Experimentally, HgTe (F-43m) has an electron affinity of 5.5 eV. DFT-PBE predicts that cubic mercury telluride(110) surface (F-43m, #216) (9.4-Å-thick slab) has an electron affinity (EA) of 4.3 eV.
GFN1-xTB (tight binding) predicts that Sn$_3$SiGe$_4$ (P-43m, #215) has a ΔE$_{mix}$ vs. F-43m SiGe and F-43m SnGe of -22.76 meV/atom.
PBE+D3 gives a 2D sheet of Sb$_2$SeTe$_2$ (R3m, #160) (N = 3 layers) (remark: doubtful) an electron affinity (EA) of 4.9 eV.
When Mg0.5Zn0.5O (alloy) is measured, the band gap is 4.5 eV (film, metastable solid solution). DFT-PBEsol gives In on the Zn site in ZnMgO$_2$ (P4/mmm, #123) (25% In doping) a calculated largest eigenvalue gap in the neighborhood of the Fermi level of 0.617 eV and a calculated E$_{gap}$ (HOMO-LUMO) of 0.000 eV.
DFT-PBEsol gives TiCuGe(100) surface (Cmcm, #63) (5.6-Å-thick slab) (remark: doubtful: it includes the strain energy of another functional's geometry) a surface energy σ of 2.0 J/m².
DFT-PBEsol predicts that a thin (001)-oriented layer of manganese selenide (around 8 angstroms thick, outermost manganese swapped out for nickel) has an electronic DOS in a window of about ±0.2 eV centered on the Fermi energy of 0.734 states/eV per atom, a DOS spin polarization near E$_F$ of 0.25 % and a largest local spin magnetic moment μ$_{spin}$ of 3.572 Bohr magnetons.
PW91 gives Rh$_3$Hf (Pm-3m, #221) an electronic DOS in a window of about ±0.2 eV centered on the Fermi energy of 0.903 states/eV per atom and an average Fermi velocity of 4.230 10⁵ m/s.
DFT-PBE gives Heusler Co$_2$MnSi(110) surface (5.9-Å-thick slab) an electronic DOS in a window of about ±0.2 eV centered on the Fermi energy of 0.832 states/eV per atom, a DOS spin polarization near E$_F$ of 9.78 % and a largest local spin magnetic moment μ$_{spin}$ of 3.515 Bohr magnetons.
DFT-PBEsol predicts that O substituting for N (next to 3 Ga and 3 Sc) in Sc3Ga2N5 (C2/m) (1 in 15) has a substitution energy of -2.6 eV.
PET-MAD-S 1.6+D3(BJ) (machine-learned potential) predicts that BiSb$_3$Te$_6$ (Cm, #8) has a cell volume per atom of 33 A^3/atom.
rev-vdW-DF2 predicts that Zr$_2$HfSe$_6$ (P-31m, #162) (remark: doubtful: it includes the strain energy of another functional's geometry) has a formation enthalpy of -1.4 eV atom⁻¹.
DFT-PBE gives the (11-20) surface of Cd2Zn2SeTe3 (R3m) (8.9 Å film) an electron affinity (EA) of 3.9 eV.
DFT (LDA) gives a 2D sheet of BiSbSeTe$_2$ an ionization potential of 5.2 eV.
DFT-PBEsol gives Ge substituting for As in Na2Mn2AsSb (P4mm) (1 in 4) an a-axis lattice constant of 4.128 Å, a length of lattice vector c of 7.324 Å, an average distance from the dopant site to its 4 nearest neighbors of 2.501 Å and a lattice volume change on a per-atom basis of -0.463 %.
r2SCAN+rVV10 predicts that a 2D sheet of GaIn$_3$Se$_3$S (Pm, #6) (1-layer slab) (remark: doubtful) has an ionization potential of 6.3 eV.
PET-OMat-S (machine-learned potential) predicts that neutral H in an interstitial position in Zn$_2$STe (P3m1, #156) (36-site supercell, all Δμ = 0 relative to the elemental phases) has a ΔE$_f$ of 1.3 eV.
MACE-MPA-0 (machine-learned potential) predicts that InAl$_5$P$_3$As$_3$ (Cm, #8) has a formation enthalpy of -0.5 eV atom⁻¹.
DFT-r2SCAN predicts that Bi on the Te site (site 1 of 3) in Hg$_2$Cd$_5$SeTe$_6$ (Imm2, #44) (substitution level 1/12) has an a-axis lattice constant of 4.548 Å, a lattice parameter b of 32.31 Å, a length of lattice vector c of 6.570 Å, an average distance from the dopant site to its 4 nearest neighbors of 2.852 Å and a lattice volume change on a per-atom basis of 0.404 %.
DFT-PBE gives a (001) film of MoAs (about 10 Å thick, with Fe for the outermost Mo) a ⟨d$_{NN}$⟩ of 2.452 Å, a thickness between the outermost atoms of 7.796 Å and a distance from a substituent to the closest unsubstituted atom of the slab of 2.362 Å.
In the lab, Fe (Im-3m) shows a = 2.93 Å (bcc, highest-temperature allotrope) and a density of 7.87 g/cm³ (α, bcc, 298 K). DFT-PBEsol gives bcc Fe (Im-3m) an a-axis lattice constant of 2.785 Å, a ρ of 8.590 g/cc, a ⟨d$_{NN}$⟩ of 2.412 Å and a shortest nearest-neighbor distance of 2.412 Å.
DFT-PBEsol gives a neutral Ga vacancy in wurtzite gallium nitride (36-atom supercell, Ga-rich conditions) a ΔE$_f$ of 7.5 eV.
DFT-PBE predicts that a neutral Si-on-Ge antisite (site 1 of 3) in Ge$_3$Si$_3$N$_8$ (Cc, #9) (supercell of 28 atoms) has a calculated largest eigenvalue gap in the neighborhood of the Fermi level of 3.135 eV and a calculated E$_{gap}$ (HOMO-LUMO) of 3.135 eV.
SevenNet-l3i5 (machine-learned potential) predicts that CoFeMo$_3$CrB$_4$ (Pm, #6) has a formation enthalpy of -0.4 eV atom⁻¹.
DFT-r2SCAN predicts that the (010) surface of SnSiO4 (Cmmm) (6.5 Å film) has an electron affinity (EA) of 5.5 eV.